{"formula": "orthorhombic NbRhSi", "sg": "Pnma", "case": "Pt_Rh center, 1/8 substitution", "xc": "DFT (r2SCAN)", "density of states within about 0.4 eV of the Fermi level [states/eV per atom]": 0.376}